{"compound": "C13H11Br2N2Sb", "space_group": "Cm, no. 8", "system": "ε_biax = +0.8% in the (001) plane", "method": "r2SCAN", "remark": "doubtful", "electron effective mass [m0]": 3.68}
{"compound": "Ir1 Ni1 Ru1 Si3", "space_group": "Pm, no. 6", "method": "PBEsol", "mean atomic volume [Å3/atom]": 12.6}
{"compound": "Au1 Fe2 Ru9", "space_group": "P4/mmm, no. 123", "method": "r2SCAN", "remark": "doubtful", "mean density of states in a window of roughly ±0.4 eV centred on EF [states/eV per atom]": 0.985, "DOS spin polarization near EF [%]": -5.73, "largest local spin magnetic moment μ_spin [μB]": 2.724}
{"compound": "TaHfW2", "space_group": "Fm-3m", "system": "on the lattice of TaNbW2", "method": "HSEsol", "mean density of states in a window of roughly ±0.2 eV centred on EF [states/eV per atom]": 0.850, "average vF [10⁵ m/s]": 7.322}
{"compound": "Ga1 Y4 Zn3", "space_group": "R-3m, no. 166", "system": "pressurized to 1 GPa", "method": "PBEsol", "mean density of states in a window of roughly ±0.2 eV centred on EF [states/eV per atom]": 0.952}
{"compound": "Cu1 F4 Sr1", "space_group": "I41/a, no. 88", "method": "r2SCAN", "net magnetic moment μ [μ_B/atom]": 0.17}
{"compound": "Ca1 Mn2 O5", "space_group": "Pmmn, no. 59", "system": "uniaxial strain ε = +1% along [001]", "method": "PBEsol", "largest local spin magnetic moment μ_spin [μB]": 2.138, "E_strained − E_unstrained [meV atom⁻¹]": 0.100, "longitudinal stress in uniaxial tension (+) or compression (−) [GPa]": 0.363}
{"compound": "Ti5Ni3", "space_group": "P4/mmm", "method": "r2SCAN", "unit-cell parameter a [Å]": 2.976, "cell length c [Å]": 12.88, "crystal density [g/cm^3]": 6.047, "nearest-neighbor distance averaged over all atoms [Å]": 2.598, "minimum first-shell coordination distance d_min of Ti [Å]": 2.549, "distance from Ti to its farthest first-shell neighbor [Å]": 3.375}
{"compound": "N4 S3 Se1 Sr10", "space_group": "P1, no. 1", "system": "ε_biax = -1% in the (010) plane", "method": "HSE06", "unit-cell parameter a [Å]": 7.349, "unit-cell parameter b [Å]": 7.456, "cell length c [Å]": 9.370, "crystal density [g/cm^3]": 4.082, "nearest-neighbor distance averaged over all atoms [Å]": 2.635, "minimum first-shell coordination distance d_min of S [Å]": 2.942}
{"compound": "Cd3Hg3S4Te2", "space_group": "P3m1", "method": "MACE-MPA-0 (machine-learned potential)", "elastic stiffness constant C44 [GPa]": 12.46, "ν (Hill average)": 0.354, "isotropic aggregate VP [km s⁻¹]": 3.100, "aggregate shear-wave velocity VS [km s⁻¹]": 1.473, "elastic Debye temperature θD [K]": 158.9}
{"compound": "pyrite-type PbO2", "system": "ε_biax = +0.5% in the (001) plane", "method": "r2SCAN", "crystal density [g/cm^3]": 10.17, "nearest-neighbor distance averaged over all atoms [Å]": 2.192, "minimum first-shell coordination distance d_min of Pb [Å]": 2.192, "distance from Pb to its farthest first-shell neighbor [Å]": 2.205, "perpendicular strain ε⊥ along the (001) normal [%]": -0.542, "experimental value": "unstrained PbO2 (β, P42/mnm): density 9.375 g/cm³ (single crystal)"}
{"compound": "B2 IrAl", "system": "uniaxial strain ε = -0.75% along [001]", "method": "LDA", "remark": "doubtful: the average over energy may be far from the value at the Fermi level itself, and can even change the other way", "mean density of states in a window of roughly ±0.2 eV centred on EF [states/eV per atom]": 0.352}
{"compound": "InGa2Al2P5", "space_group": "C2221", "method": "r2SCAN", "E_form [eV atom⁻¹]": -0.57}
{"compound": "Ga7As3Sb4", "space_group": "R3", "method": "PBEsol+D3(BJ)", "remark": "doubtful: the gap is so narrow that the bands may be crossed or inverted", "calculated Eg^dir [eV]": 0.136}
{"compound": "Ag1 Mn1 Na1 Te2", "space_group": "Cm, no. 8", "system": "pressurized to 0.5 GPa", "method": "r2SCAN", "net magnetic moment μ [μ_B/atom]": 0.00}
{"compound": "Hg3 La2 Pt3", "space_group": "Amm2, no. 38", "method": "PET-OMAD-S (machine-learned potential)", "lowest zone-centre optic mode frequency (negative when imaginary) [1/cm]": 42.12}
{"compound": "As4 Be1 Pb2 Zn1", "space_group": "I-42m, no. 121", "method": "MACE-MPA-0 (machine-learned potential)", "mean atomic volume [Å3/atom]": 25.5}
{"compound": "O2 Y1", "space_group": "P42/mnm, no. 136", "method": "LDA", "remark": "doubtful: it includes the strain energy of another functional's geometry", "ΔE (vs. C2/m phase) [meV atom⁻¹]": 570.3}
{"compound": "Ag3 Br6 Cl1 I2", "space_group": "C2/m, no. 12", "method": "SOGGA", "E_form [eV atom⁻¹]": -0.31}
{"compound": "Ba3 Cr1 O9 Ta2", "space_group": "P-3m1, no. 164", "system": "uniaxial strain ε = +1% along [0001]", "method": "r²SCAN+rVV10", "mean atomic volume [Å3/atom]": 13.2}
{"compound": "N1 V4", "space_group": "Pm-3m, no. 221", "method": "PBEsol", "E_form [eV atom⁻¹]": -0.55}
{"compound": "Ca4 O12 Ti1 Zr3", "space_group": "P4/mmm, no. 123", "system": "pressurized to 2 GPa", "method": "PBEsol", "calculated bandgap energy [eV]": 1.72}
{"compound": "As1 Ga6 P2 Sb3", "space_group": "P3m1, no. 156", "system": "ε_biax = +2% in the (0001) plane", "method": "HSE06", "calculated Eg^dir [eV]": 0.214, "E_strained − E_unstrained [meV atom⁻¹]": 8.344, "average in-plane normal stress (+ tensile, − compressive) [GPa]": 2.716}
{"compound": "Al6 As2 Bi1 N3", "space_group": "Cm, no. 8", "method": "r2SCAN", "crystal density [g/cm^3]": 4.569, "nearest-neighbor distance averaged over all atoms [Å]": 2.059, "unit-cell parameter a [Å]": 11.61, "unit-cell parameter b [Å]": 3.336, "cell length c [Å]": 11.34, "interaxial angle β in the conventional cell [degrees]": 111.3}